Simulation summary

Crystal; System; Method; Remark; Result
low-density amorphous structure of InGaZnO4 at 4.75 grams per cubic centimetre; "Ga atom (bonded to 4 O; 3.50 Å from the defect) at interstitial H (charge -1; as H on metal; nearest metals Zn at 1.7 Å, In at 2.1 Å, Zn at 2.9 Å, In at 2.9 Å and Ga at 3.3 Å)"; LAK on r²SCAN geometries; "such values missed their lab check; a learned potential made the glass; usually not the lowest form at this charge"; ⁷¹Ga C_Q 7.9 MHz
amorphous Ga2O3; "Ga atom (bonded to 4 O; to 5 O without the defect; 2.18 Å from the defect) at interstitial H (charge -1; as a hydroxyl; nearest metals Ga at 2.2 Å, Ga at 2.7 Å, Ga at 3.0 Å, Ga at 3.2 Å and Ga at 3.3 Å)"; LAK on r²SCAN geometries; "such values missed their lab check; a learned potential made the glass; metals trap two of the electrons, and in HSE06 such forms are almost never as stable as charge +1; includes a lasting rearrangement of the glass"; ⁷¹Ga C_Q 20.5 MHz
amorphous ternary oxide containing gallium and zinc in a mole ratio of 5 to 1; "Ga atom (bonded to 5 O; 3.28 Å from the defect) at an O vacancy (charge 0; the missing O was bonded to 2 Ga and 2 Zn; nearest metals Zn at 1.6 Å, Ga at 1.6 Å, Zn at 2.2 Å, Ga at 2.3 Å and Ga at 3.2 Å)"; HSE06 on r²SCAN geometries; "such values missed their lab check; a learned potential made the glass"; ⁷¹Ga C_Q -22.6 MHz
amorphous In-Ga-Zn oxide (In:Ga:Zn = 2:3:1); "Ga atom (bonded to 5 O; 2.63 Å from the defect) at interstitial H (charge -1; as a hydroxyl; nearest metals Ga at 2.5 Å, Ga at 2.6 Å, Ga at 2.6 Å, In at 2.9 Å and In at 2.9 Å)"; r²SCAN; "such values missed their lab check; a learned potential made the glass; it may ionize in a larger cell; metals trap two of the electrons, and in HSE06 such forms are almost never as stable as charge +1; the sign means little, as η is near 1"; "⁷¹Ga C_Q 25.6 MHz; electric-field-gradient (EFG) asymmetry η 1"
a-InGaZnO (In:Ga:Zn = 1:3:6); "Ga atom (bonded to 4 O; to 5 O without the defect; 3.58 Å from the defect) at interstitial H (charge -1; as a hydroxyl; nearest metals Zn at 2.4 Å, Zn at 2.5 Å, Ga at 2.8 Å, Ga at 2.9 Å and Zn at 2.9 Å)"; LAK on r²SCAN geometries; "such values missed their lab check; a learned potential made the glass; it may ionize in a larger cell; metals trap two of the electrons, and in HSE06 such forms are almost never as stable as charge +1; the sign means little, as η is near 1"; ⁷¹Ga C_Q 24.4 MHz
amorphous ternary oxide containing gallium and zinc in a mole ratio of 1 to 2; Ga atom (bonded to 4 O at 1.82 to 1.89 Å), melt-quench model no. 2, without defects; LAK on r²SCAN geometries; "such values missed their lab check; a learned potential made the glass"; ⁷¹Ga C_Q -10.9 MHz
a-InGaZnO (In:Ga:Zn = 2:1:1); "Ga atom (with a share of the trapped electrons; neighbours O at 1.83, 1.87 and 1.91 Å; nearest metal Ga at 2.64 Å; 1.58 Å from the defect) at an O vacancy (charge 0; the missing O was bonded to 1 In and 2 Ga; nearest metals Ga at 1.6 Å, Ga at 1.6 Å, In at 2.1 Å, Zn at 3.2 Å and In at 3.2 Å)"; r²SCAN; "such values missed their lab check; a learned potential made the glass"; "⁷¹Ga C_Q -11.7 MHz; electric-field-gradient (EFG) asymmetry η 0.43"
a-InGaZnO (In:Ga:Zn = 1:4:1); "Ga atom (bonded to 5 O; 3.97 Å from the defect) at an O vacancy holding one H (charge +1; as H on metal; the missing O was bonded to 1 In and 2 Ga; nearest metals Ga at 1.9 Å, In at 2.5 Å, Ga at 2.9 Å, Ga at 2.9 Å and Ga at 3.3 Å)"; r²SCAN; "such values missed their lab check; a learned potential made the glass"; "⁷¹Ga C_Q -10.6 MHz; electric-field-gradient (EFG) asymmetry η 0.74"
a-InGaZnO (In:Ga:Zn = 1:3:2); "Ga atom (bonded to 4 O; 1.73 Å from the defect) at an O vacancy (charge +2; the missing O was bonded to 3 Ga; nearest metals Ga at 1.7 Å, Ga at 1.9 Å, Zn at 3.1 Å, Zn at 3.3 Å and Ga at 3.4 Å)"; LAK on r²SCAN geometries; "such values missed their lab check; a learned potential made the glass; includes a lasting rearrangement of the glass"; ⁷¹Ga C_Q 19.5 MHz
amorphous In-Ga-Zn oxide (In:Ga:Zn = 3:1:2); "Ga atom (bonded to 4 O; 2.92 Å from the defect) at interstitial H (charge -1; as a hydroxyl; nearest metals In at 2.7 Å, In at 2.8 Å, In at 2.8 Å, Ga at 2.9 Å and Zn at 3.3 Å)"; LAK on r²SCAN geometries; "such values missed their lab check; a learned potential made the glass; it may ionize in a larger cell; metals trap two of the electrons, and in HSE06 such forms are almost never as stable as charge +1"; ⁷¹Ga C_Q 9.4 MHz
amorphous ternary oxide containing indium and gallium in a mole ratio of 1 to 2; Ga atom (bonded to 4 O at 1.81 to 1.95 Å), melt-quench model no. 2, without defects; LAK on r²SCAN geometries; "such values missed their lab check; a learned potential made the glass"; ⁷¹Ga C_Q 21.3 MHz
amorphous In-Ga-Zn oxide (In:Ga:Zn = 1:1:4); Ga atom (bonded to 4 O at 1.80 to 1.89 Å), defect-free, quenched sample 3; r²SCAN; "such values missed their lab check; a learned potential made the glass"; "⁷¹Ga C_Q 10.5 MHz; electric-field-gradient (EFG) asymmetry η 0.86"